{"formula": "Ag2CdSnTe4", "sg": "I-42m", "xc": "G0W0@r2SCAN", "G0W0 Fermi surface complexity factor for holes": 0.7, "G₀W₀ quasiparticle hole mass in the direction of smallest mass [m_e]": 0.43, "G0W0 hole effective mass along the heaviest direction [m_e]": 0.47, "assured G₀W₀ valence-band complexity factor": 0.7, "assured m*_DOS,h (G₀W₀) [m_e]": 0.36}
{"formula": "Ba2Au7In12", "sg": "P-6", "xc": "r²SCAN", "volume [Å3/atom]": 24.1}
{"formula": "ThRhCd2", "sg": "Cmcm", "case": "gap: HSE06", "xc": "r2SCAN, with independent particles", "absorber thickness for OD = 3 at λ = 193 nm [nm]": 57, "film refractive index at 193 nm": 1.08, "extinction coefficient κ of the film at a wavelength of 193 nm": 1.97}
{"formula": "AlInN2", "sg": "Pmc21, No. 26", "xc": "r2SCAN+rVV10", "modulus of elasticity in shear [GPa]": 85, "elastic modulus (E) [GPa]": 218}
{"formula": "SnPb2SrTe4", "sg": "R-3m, No. 166", "case": "temperature: 300", "xc": "r2SCAN+rVV10", "r2SCAN-BTE phonon thermal conductivity at 300 K, maximised over all directions [W m⁻¹ K⁻¹]": 0.91, "r2SCAN-BTE orientationally averaged lattice thermal conductivity at 300 K in the isotopically pure limit [W m⁻¹ K⁻¹]": 0.88, "Γ_4ph/Γ_total of heat-carrying phonons at 300 K (r2SCAN, BTE) [%]": 16.0, "phonon mean-free-path at a normalised accumulated thermal conductivity of 0.5 at 300 K (Peierls–Boltzmann equation, r²SCAN) [nm]": 8.1, "r2SCAN-BTE κl ∥ a at 300 K [W m⁻¹ K⁻¹]": 0.91, "κL along b at 300 K (r2SCAN, phonon BTE) [W m⁻¹ K⁻¹]": 0.91}
{"formula": "GaYBa2Te5", "sg": "Cmc21, No. 36", "xc": "AMSET without the carriers' screening of phonons (r2SCAN's bands fitted to HSE06's, with spin-orbit coupling)", "μe (AMSET, 300 K) [cm²/Vs]": 67, "maximum n-type power factor at 300 K (AMSET) [μW/(cm K²)]": 2.8, "AMSET thermopower at n = 10¹⁹ cm⁻³ and T = 300 K [μV K⁻¹]": -173, "peak n-type ZT at 300 K with an assumed lattice thermal conductivity": 0.07, "electron drift mobility along the second-best axis at T = 300 K from AMSET [cm²/Vs]": 65, "1/τ_POP (electrons, pure crystal, 300 K) [per ps]": 94.4}
{"formula": "Cu4MgY", "sg": "F-43m, No. 216", "xc": "r²SCAN", "volume [Å3/atom]": 15.3}
{"formula": "ZnPd7Sr2P3", "sg": "I-4m2, No. 119", "xc": "r²SCAN", "λep⟨(ħω)²⟩ in r²SCAN, including any correction for spin–orbit coupling [meV²]": 124, "ωln [meV]": 13.2}
{"formula": "Ba2ZrS4", "sg": "P42/ncm", "xc": "r2SCAN+rVV10", "K0 [GPa]": 61}
{"formula": "Ga2CuAsTe2", "sg": "I-4m2, No. 119", "xc": "HSE06 with spin-orbit coupling where it matters, over all directions", "electron band mass [m_e]": 0.08}
{"formula": "Sn3Sr2BaO9", "sg": "C2, No. 5", "xc": "HSE06", "calculated smallest direct gap [eV]": 3.33}
{"formula": "V3Ti3Si2B", "sg": "P-62m, No. 189", "xc": "r²SCAN", "volume [Å3/atom]": 13.5}
{"formula": "Sn4SbSe7", "sg": "P-3m1", "case": "spin-orbit: if heavy", "xc": "the Boltzmann equation for a metal (r2SCAN, scaled by Ziman's formula, with PBEsol's spin-orbit correction)", "phonon-limited resistivity at 77 K from the Ziman formula (r2SCAN, including any spin-orbit correction) [micro-ohm cm]": 82.76}
{"formula": "NdCs2P5O15", "sg": "Cc, No. 9", "xc": "r²SCAN", "volume [Å3/atom]": 15.1}
{"formula": "Sn4PbTe5", "sg": "I4/mmm, No. 139", "xc": "HSE06", "calculated E_gap [eV]": 0.35}
{"formula": "rutile-type RuO2", "xc": "r²SCAN", "TDDFT absorption depth at 30.4 nm [nm]": 12.7, "TDDFT absorption depth at 58.4 nm [nm]": 6.4, "TD-DFT reflectivity R at λ = 30.4 nm [%]": 1.63, "TD-DFT reflectivity R at λ = 58.4 nm [%]": 11.7}